Compound	Symmetry	System	Functional	Remark	Formation energy [eV]
Cu2InAlO4	R-3m	neutral Al vacancy, 32-atom cell, from the pure elements	SevenNet-0 (machine-learned potential)	-	8.21
In2GaAlO6	No. 187	neutral aluminum self-interstitial, 30-atom cell, from the pure elements	PBE	doubtful: it includes the strain energy of another functional's geometry	3.45
Ti2IrCo	No. 123	neutral antisite cobalt on the titanium sublattice, 32-atom cell, from the pure elements	PBE	doubtful: the run may have ended in a false, metastable or unconverged electronic or spin state	1.32
La-123 (Ba2LaCu3O7)	No. 47	neutral missing oxygen atom (site 2 of 4), 26-atom cell, from the pure elements	PBE	-	0.83
Li4Mg2SiSn	No. 35	neutral antisite magnesium on the lithium sublattice (site 1 of 5), 32-atom cell, from the pure elements	PBE	doubtful: it includes the strain energy of another functional's geometry	0.92
AlGaN2	No. 166	neutral missing nitrogen atom, 28-atom cell, from the pure elements	r2SCAN+rVV10	doubtful: it includes the strain energy of another functional's geometry	4.99
Ta2NbIr	No. 225	neutral missing iridium atom, 32-atom cell, from the pure elements	rev-vdW-DF2	doubtful: it includes the strain energy of another functional's geometry	4.67
HfMoCN	No. 156	neutral antisite carbon on the nitrogen sublattice, 36-atom cell, from the pure elements	PBEsol	-	2.09